the transition state of the gas-phase ligand exchange ScBr3 + SiCl(CH3)3 → ScBr2Cl + SiBr(CH3)3, singlet path / ωB97X-D3(BJ) / modulus of the imaginary frequency ω‡ 157 cm⁻¹ / Σq_Hirshfeld (atoms of reactant 1) -0.19 e
4H-SiC (space group P63mc), Na on C's site, 4H polytype, hexagonal (h) C site, charge +2, 1 unpaired electron, Na relaxed off the site, like an interstitial beside a vacancy, no free-carrier scattering, 1e20 defects/cm³, averaged over directions / HSE06 (partly with r2SCAN force constants) + T-matrix and Boltzmann transport (remark: the same calculation in r2SCAN missed its lab check on dopants that give free carriers; leaves out scattering by the defect's spin or reorientation; may not be converged in the phonon mesh; from a small supercell, whose images affect the defect strongly; rough, as a distortion around the defect is nearly unstable) / lattice thermal conductivity κ<sub>L</sub> at 300 K in the mass-only approximation for defect scattering 435 W m-1 K-1
amorphous oxide with a metal composition of In:Ga:Zn = 5:1:6, O atom (bonded to 3 In; 2.86 Å from the defect) at an O vacancy (charge +2; the missing O was bonded to 3 In and 1 Ga; nearest metals In at 2.4 Å, In at 2.5 Å, Ga at 2.6 Å, In at 2.8 Å and Zn at 3.4 Å) / r2SCAN (remark: such values missed their lab check; a learned potential made the glass) / ¹⁷O QCC (C_Q) 5.36 MHz / asymmetry parameter η of the electric field gradient tensor 0.49
tin-doped ZrO<sub>2</sub> in the polar Pca2_1 phase, Sn on 6.25% of cation sites, -2% biaxially strained (001) film, disorder represented by a single Zr<sub>30</sub>Sn<sub>2</sub>O<sub>64</sub> SQS, concerted polarization flip via Pbcm as the oxygens pass between cations from one side of their plane to the other / HSE06 on r2SCAN+rVV10 geometries (remark: not checked against measurements) / polarization reversal barrier 149.3 meV per formula unit